Calculated properties

According to HSE06+D3, WMo2Se6 (tungsten molybdenum selenide) (P-6m2) (-3% isotropic strain within the (0001) plane) has a lattice constant a of 3.166 Å, a lattice constant c of 20.48 Å, a density of 7.937 g/cm³, a mean distance to the nearest neighbour of 2.491 Å, a shortest distance from W to its first shell of neighbours of 2.497 Å and a longest distance from W to its first shell of neighbours of 2.497 Å.

At the DFT (r2SCAN) level, ordered Tl2Se2.5Te0.5 (I4/m) (under 0.5 GPa pressure) shows a lattice constant a of 9.688 Å, a lattice constant c of 5.921 Å, a density of 8.009 g/cm³, a mean distance to the nearest neighbour of 2.909 Å, a shortest distance from Tl to its first shell of neighbours of 2.971 Å and a longest distance from Tl to its first shell of neighbours of 3.197 Å.

At the DFT (PBEsol) level, the Cr-Ru-Rh-Zn compound Cr2Ru3Rh3Zn4 (Pmmm) shows a lattice constant a of 2.938 Å, a lattice constant b of 5.892 Å, a lattice constant c of 9.023 Å, a density of 10.39 g/cm³ and a mean distance to the nearest neighbour of 2.533 Å.

At the DFT (r2SCAN) level, the Ni-Pd-Pt-Bi compound Ni3PdPt4Bi8 (P-3m1) shows a lattice constant a of 8.589 Å, a lattice constant c of 5.419 Å, a density of 13.12 g/cm³ and a mean distance to the nearest neighbour of 2.748 Å.

At the DFT (r2SCAN) level, In3AsSb2 (P-3m1) (+1.6% [0001] uniaxial strain) shows a lattice constant a of 4.145 Å, a lattice constant c of 21.46 Å, a density of 6.895 g/cm³, a mean distance to the nearest neighbour of 2.947 Å, a shortest distance from Sb to its first shell of neighbours of 3.008 Å and a longest distance from Sb to its first shell of neighbours of 3.114 Å.

At the DFT (r2SCAN) level, the Ag-Al-Ga compound Ag9Al5Ga (R3) shows a lattice constant a of 7.608 Å, a lattice constant c of 16.14 Å, a density of 7.238 g/cm³ and a mean distance to the nearest neighbour of 2.647 Å.

According to DFT (r2SCAN), the Pd-Au-Bi compound Pd2AuBi4 (R-3m) (under 2 GPa pressure) has a lattice constant a of 4.571 Å, a lattice constant c of 28.52 Å, a density of 12.03 g/cm³, a mean distance to the nearest neighbour of 2.835 Å, a shortest distance from Pd to its first shell of neighbours of 2.770 Å and a longest distance from Pd to its first shell of neighbours of 3.009 Å.

At the HSE06+D3 level, SiHBr3 (P63) (at 2 GPa) shows a lattice constant a of 6.865 Å, a lattice constant c of 6.352 Å, a density of 3.443 g/cm³ and a mean distance to the nearest neighbour of 1.896 Å.

In experiments on unstrained LuTaO4 (phase not stated), the density is 9.75 g/cm³. According to DFT (r2SCAN), LuTaO4 (lutetium tantalate) (Cmc21) (+2% [001] uniaxial strain) has a lattice constant a of 3.805 Å, a lattice constant b of 15.23 Å, a lattice constant c of 5.467 Å, a density of 8.802 g/cm³, a mean distance to the nearest neighbour of 1.998 Å and a shortest distance from Ta to its first shell of neighbours of 1.862 Å.

According to DFT (PBEsol), the Mo-Pt-Ni compound MoPt4Ni4 (I4/mmm) has a lattice constant a of 7.895 Å, a lattice constant c of 3.795 Å, a density of 15.60 g/cm³ and a mean distance to the nearest neighbour of 2.609 Å.

According to DFT (r2SCAN), HgZn3S4 (P3m1) (+1% biaxial strain in the (0001) plane) has a lattice constant a of 3.921 Å, a lattice constant c of 12.80 Å, a density of 5.114 g/cm³, a mean distance to the nearest neighbour of 2.359 Å, a shortest distance from S to its first shell of neighbours of 2.318 Å and a longest distance from S to its first shell of neighbours of 2.524 Å.

At the DFT (r2SCAN) level, SrSbS4 (P-1) shows a lattice constant a of 5.563 Å, a lattice constant b of 6.984 Å, a lattice constant c of 8.451 Å, a density of 3.602 g/cm³, a mean distance to the nearest neighbour of 2.427 Å and a shortest distance from S to its first shell of neighbours of 2.075 Å.

According to DFT (r2SCAN), the Hf-Ni-Ga compound HfNiGa (P-62m) has a lattice constant a of 6.815 Å, a lattice constant c of 3.375 Å, a density of 11.26 g/cm³, a mean distance to the nearest neighbour of 2.549 Å, a shortest distance from Ga to its first shell of neighbours of 2.450 Å and a longest distance from Ga to its first shell of neighbours of 2.556 Å.

According to hybrid DFT (HSE06), ordered K2LiAl0.5Ga0.5P2 (I222) (-0.75% isotropic strain within the (001) plane) has a lattice constant a of 6.081 Å, a lattice constant b of 6.083 Å, a lattice constant c of 14.87 Å, a density of 2.360 g/cm³, a mean distance to the nearest neighbour of 2.731 Å and a shortest distance from Ga to its first shell of neighbours of 2.435 Å.

At the DFT (r2SCAN) level, La4Y3AlO12 (lanthanum yttrium aluminum oxide) (P-1) (+2.4% isotropic strain within the (100) plane) shows a lattice constant a of 5.608 Å, a lattice constant b of 6.069 Å, a lattice constant c of 8.588 Å, a density of 5.917 g/cm³, a mean distance to the nearest neighbour of 2.176 Å and a shortest distance from Al to its first shell of neighbours of 1.943 Å.

According to DFT (r2SCAN), SrIr2P2 (I4/mmm) (-1.5% uniaxial strain along [110]) has a lattice constant a of 3.917 Å, a lattice constant c of 12.09 Å, a density of 9.559 g/cm³, a mean distance to the nearest neighbour of 2.531 Å, a shortest distance from Sr to its first shell of neighbours of 3.240 Å and a longest distance from Sr to its first shell of neighbours of 3.602 Å.

Experiment gives PuF3 (P63/mmc) a = 4.095, c = 7.254 Å (LaF3 type (tysonite)) and a density of 9.488 g/cm³. At the DFT (PBEsol) level, PuF3 (P63/mmc) shows a lattice constant a of 4.072 Å, a lattice constant c of 7.111 Å, a density of 9.794 g/cm³ and a mean distance to the nearest neighbour of 2.341 Å.

According to DFT (r2SCAN), La3Pt3InGaSn (Pm) (-1.5% biaxial strain in the (100) plane) has a lattice constant a of 7.614 Å, a lattice constant b of 4.126 Å, a lattice constant c of 7.480 Å, a density of 10.53 g/cm³, a mean distance to the nearest neighbour of 2.866 Å and a shortest distance from In to its first shell of neighbours of 2.855 Å.

According to DFT (r2SCAN), Ti2TaSn (P42/mmc) (-2% biaxial strain in the (001) plane) has a lattice constant a of 5.127 Å, a lattice constant c of 5.365 Å, a density of 9.311 g/cm³, a mean distance to the nearest neighbour of 2.644 Å, a shortest distance from Ta to its first shell of neighbours of 2.682 Å and a longest distance from Ta to its first shell of neighbours of 3.153 Å.

According to DFT (r2SCAN), Rb2VBr5 (I4mm) (-0.8% uniaxial strain along [001]) has a lattice constant a of 7.884 Å, a lattice constant c of 9.398 Å, a density of 3.532 g/cm³, a mean distance to the nearest neighbour of 2.755 Å, a shortest distance from V to its first shell of neighbours of 2.345 Å and a longest distance from V to its first shell of neighbours of 2.519 Å.

At the DFT (PBEsol) level, the Fe-Co-Pd compound Fe5Co2Pd (I-4m2) shows a lattice constant a of 3.995 Å, a lattice constant c of 11.73 Å, a density of 8.931 g/cm³, a mean distance to the nearest neighbour of 2.446 Å, a shortest distance from Pd to its first shell of neighbours of 2.515 Å and a longest distance from Pd to its first shell of neighbours of 2.939 Å.

According to DFT (PBEsol), monoclinic BiBa2SbO6 has a lattice constant a of 10.41 Å, a lattice constant b of 6.014 Å, a lattice constant c of 6.085 Å, a density of 7.487 g/cm³, a mean distance to the nearest neighbour of 2.174 Å and a β of the conventional cell of 125.3 °.

According to DFT (PBEsol), MnBAsO (Pmc21) (under 6 GPa pressure) has a lattice constant a of 2.828 Å, a lattice constant b of 8.047 Å, a lattice constant c of 4.269 Å, a density of 5.356 g/cm³, a mean distance to the nearest neighbour of 1.830 Å and a shortest distance from B to its first shell of neighbours of 1.373 Å.

At the HSE06+D3 level, Mo3S4Se2 (Cm) (under 2 GPa pressure) shows a lattice constant a of 15.24 Å, a lattice constant b of 3.163 Å, a lattice constant c of 7.105 Å, a density of 6.016 g/cm³, a mean distance to the nearest neighbour of 2.401 Å and a shortest distance from Se to its first shell of neighbours of 2.493 Å.